Simulation summary

LDA predicts that a neutral In-on-Cu antisite in delafossite CuInO2 [R-3m] (28-atom cell) has a calculated largest energy gap near the Fermi level of 0.208 eV and a calculated occupied-unoccupied gap of 0.208 eV.

PBEsol predicts that a (110)-oriented B2 CdSc surface (14.8-Å-thick slab) has an electronic density of states near the Fermi level (within about 0.2 eV) of 1.269 states/eV per atom.

PBEsol predicts that the (100) surface of BaIn4 [I4/mmm] (9.9 Å film) has an E<sub>surf</sub> of 0.58 J m-2.

PBE predicts that a (100)-oriented NbTiO<sub>4</sub> surface [P-42<sub>1</sub>m, tetragonal] (4.7-Å-thick slab) has an electronic density of states near the Fermi level (within about 0.2 eV) of 0.643 states/eV per atom.

PBEsol predicts that a (111)-oriented Cu surface [Fm-3m, cubic] (16.5-Å-thick slab) has a work function φ of 4.94 eV. Experiment gives it a work function of 4.94 eV (single crystal, (111) face, clean surface).

PBEsol predicts that a sheet of AlN has an ionization potential of 5.42 eV.

rev-vdW-DF2 predicts that Pt2SSe3 [P2/m] has a formation energy of -0.40 eV atom⁻¹.

LDA predicts that tantalum at the titanium position in TiSiO<sub>4</sub> [Cmmm, orthorhombic] (substitution level 1/4) has a unit-cell parameter a of 6.263 Å, a b lattice parameter of 6.277 Å, a c-axis lattice parameter of 2.776 Å, a ⟨d<sub>NN</sub>⟩ (dopant site, 6-fold coordination) of 1.964 Å and a per-atom volume change ΔV/V<sub>0</sub> of 1.908 %.